H adatom on Rh(211) already carrying 5.6 O atoms/nm², A = 1.07 nm² | rev-vdW-DF2 (remark: the search may have missed a lower arrangement of the layer) | shortest bond from adsorbate H to surface Rh 1.73 Å